When Co6Fe4Pd5Pt in No. 2 is calculated with r2SCAN-L, the electronic DOS in a window of about ±0.4 eV centered on the Fermi energy is 0.949 states/eV per atom, the spin polarisation near the Fermi level is -69.55 % and the largest atomic spin magnetic moment is 2.858 Bohr magnetons. We ran SOGGA on CoCu4Ni5 in No. 123 and found that its formation enthalpy is 0.03 eV/atom. When GeRb2Sb2 in No. 72 (on the lattice of Rb2SnSb2) is calculated with r2SCAN meta-GGA, the arithmetic mean of the Voigt and Reuss shear moduli is 7.15 GPa, the E_Hill is 17.64 GPa, the Poisson's ratio (Voigt–Reuss–Hill average) is 0.234, the aggregate compressional wave velocity VP is 2.363 km/s and the transverse acoustic velocity vT in polycrystalline form is 1.392 km/s. We ran r2SCAN-L on Ni4ZnO8 in R-3m and found that its electronic DOS in a window of about ±0.4 eV centered on the Fermi energy is 0.411 states/eV per atom, its spin polarisation near the Fermi level is 18.48 % and its largest atomic spin magnetic moment is 1.502 Bohr magnetons. When Sn4GeSi3 in P3m1 is calculated with vdW-DF3-opt1, the electronic DOS in a window of about ±0.2 eV centered on the Fermi energy is 0.265 states/eV per atom. We ran r2SCAN meta-GGA on an isolated sheet of ordered W0.5Mo0.5S1.5Te0.5 (+3.2% biaxial strain in its plane) and found that its hole effective mass (harmonic mean over directions) is 1.533 mₑ, its total energy per atom referenced to zero strain is 28.77 meV atom⁻¹ and its mean in-plane stress (σxx + σyy)/2 (negative in compression) is 4.511 N/m. When Cd4S3Te3Zn2 in No. 156 is calculated with HSE06 hybrid DFT, the calculated lowest direct band-gap energy E_dir is 0.995 eV and the hole effective mass (harmonic mean over directions) is 0.357 mₑ. When Tl2SCl4Br2 in I4/mmm is calculated with HSE03, the calculated E_gap is 2.34 eV. We ran PBEsol+SOC on AlFe2Ti in No. 123 (-2.25% biaxial strain in the (100) plane) and found that its net magnetization is 0.14 μ_B/atom. Experimentally, unstrained AlFe2Ti (phase not stated) has a saturation moment per atom of 0.0275 μB (4.2 K). When CoPd3 in No. 59 (spins up-up-down-down) is calculated with DFT (PBEsol), the electronic DOS in a window of about ±0.4 eV centered on the Fermi energy is 1.565 states/eV per atom, the largest atomic spin magnetic moment is 2.089 Bohr magnetons and the energy relative to the state initialized with parallel spins is 118.6 meV per Co atom. As measured, CoPd3 (phase not stated) has an ordered moment of 1.92 μB (for Co, neutron diffraction). We ran mBJ on orthorhombic zinc germanium nitride in No. 33 (+1.5% uniaxial strain along [100]) and found that its hole effective mass (harmonic mean over directions) is 0.637 mₑ. We ran r2SCAN+SOC on cubic AlBiO3 and found that its calculated E_gap is 1.72 eV. When As7Ga6In in No. 160 (-1.6% biaxial strain in the (0001) plane) is calculated with GW (G₀W₀@r2SCAN), the calculated E_gap is 1.18 eV. When beta-nickel oxalate is calculated with MS-PBEl, the net magnetization is 0.00 μ_B/atom. When AlFeH6Na in No. 149 (+0.75% biaxial strain in the (0001) plane) is calculated with B3LYP, the calculated E_gap is 3.48 eV. When AuIn2Ni3 in No. 191 (-1.6% biaxial strain in the (0001) plane) is calculated with DFT (PBEsol), the electronic DOS in a window of about ±0.2 eV centered on the Fermi energy is 0.801 states/eV per atom, the total energy per atom referenced to zero strain is 7.918 meV atom⁻¹ and the average of the two in-plane principal stresses (tension taken as positive) is -4.896 GPa.